Crystal  Case  Theory  Remark  Activation energy relative to the separately adsorbed reactants [eV]
acac* + NH₃* → Hacac* + NH₂* on Ru(10-15)  Hacac: acetylacetone (enol), acac: acetylacetonate  RPBE//rev-vdW-DF2  -  0.86
step in which adsorbed NH₃ and adsorbed F react to give adsorbed NH₂ and adsorbed HF on Mo(111)  -  RPBE//rev-vdW-DF2  a lower minimum lies just before the saddle  1.13
AlH₃* + RhCl₃* → AlH₃Cl* + RhCl₂* on Rh(111)  -  rev-vdW-DF2  this method missed its lab check; the barrier may be far too high, as the path may not begin at the reactant's lowest pose  0.44